With MACE-MPA-0 (machine-learned potential), we obtain for ordered Mg0.5Zn0.5Y in Fm-3m, no. 225 a heat of formation of -0.20 eV atom⁻¹.
With hybrid DFT (HSE06), we obtain for TiB in Cmcm (remark: doubtful: it includes the strain energy of another functional's geometry) a heat of formation of -0.93 eV atom⁻¹. As measured, TiB (Pnma) has a formation enthalpy of -160.25 kJ/mol, or -0.83044 eV/atom (298 K).